First-principles data

Ba2NI (P63/mmc) by r2SCAN+rVV10 → total magnetic moment per atom 0.00 μ_B/atom
ScTiMo2C4 (P-3m1) by PBEsol → total magnetic moment per atom 0.00 μ_B/atom
ThOS (P4/nmm) by HSE06 → total magnetic moment per atom 0.00 μ_B/atom
NiAs-type ZrTe (P6₃/mmc) by r2SCAN → total magnetic moment per atom 0.00 μ_B/atom